Simulation summary

- trigonal TiAs2O6H2 (P-3, trigonal): rVV10 c13 23.61 GPa, c33 43.75 GPa, c44 32.09 GPa, VRH Poisson's ratio 0.167
- trigonal Hf2ZrSe2Te4 (P3m1, trigonal), uniaxial [11-20] strain of +1.6%: r²SCAN+D3(BJ) cell parameter a 3.913 Å, c-axis lattice parameter 19.71 Å, density 7.030 g/cc, mean nearest-neighbor separation 2.791 Å, minimum first-shell distance around Te 2.865 Å, longest Te–neighbour distance in the first coordination sphere 2.923 Å
- rhombohedral ScCuOS (R-3m, rhombohedral): MACE-MPA-0 (machine-learned potential) minimum optical phonon frequency ω_min at the Γ point (imaginary modes negative) 95.99 cm⁻¹
- tetragonal CuAl2AsTe2 (I-4m2, tetragonal): DFT (LDA) harmonic average of the effective mass of holes over crystal directions 0.251 mₑ, G_Hill 30.02 GPa, aggregate Young's modulus Y (VRH) 78.48 GPa, c11 115.8 GPa, c12 33.90 GPa
- rhombohedral Pb8SSe3Te4 (R-3m, rhombohedral): rev-vdW-DF2 ΔEf -0.51 eV/atom
- TiNb3C4 (Pm-3m): DFT (r2SCAN) density 7.071 g/cc, mean nearest-neighbor separation 2.224 Å, cell parameter a 4.448 Å, mean bond length between the Ti site and its 6 nearest neighbours 2.224 Å
- trigonal In2GaTe2Se (P-3m1, trigonal), -1.5% biaxial strain parallel to (11-20): DFT (r2SCAN) cell parameter a 4.204 Å, c-axis lattice parameter 10.22 Å, density 6.630 g/cc, mean nearest-neighbor separation 2.918 Å, minimum first-shell distance around In 2.907 Å, longest In–neighbour distance in the first coordination sphere 3.045 Å
- tetragonal AgInCl4 (I-4, tetragonal): hybrid DFT (HSE06) (remark: doubtful: it relaxed to a cell whose proportions differ from the given one's by over 8%) c13 3.11 GPa, c33 6.41 GPa, c44 2.35 GPa, VRH Poisson's ratio 0.264, polycrystalline longitudinal sound velocity 1.209 km/s, polycrystalline shear wave velocity 0.684 km/s